r2SCAN gives defect complex of N_O and F near the interface of amorphous SiO$_{2}$ on amorphous InGaZnO$_{4}$ (3.0 Å into the a-InGaZnO$_{4}$ from interface 1) (remark: one site in one model; includes a wider rearrangement of the stack; not checked against measurements) a binding energy with respect to atomic F (positive = exothermic binding), q = 0 → 0 of 3.34 eV.